Formula & Space group & Case & Functional & Result & measured \\
\hline
CuAu-type IrNb & - & +2% [001] uniaxial strain, lateral dimensions fixed & LDA & calculated band gap E$_g$ 0.0 eV & unstrained IrNb (phase not stated): band gap 0 eV (a metal, no gap) \\
MoLi$_2$F$_6$ & P312, no. 149 & (0001) in-plane biaxial strain of -0.5% & OFR2 & average DOS within approximately ±0.2 eV of the Fermi level 0.851 states/eV per atom; degree of spin polarisation around E$_F$ 100 %; largest on-site spin moment 1.699 μ_B; E$_{strain}$ 0.277 meV/atom; ⟨σ$_∥$⟩ (tension positive) -0.525 GPa & - \\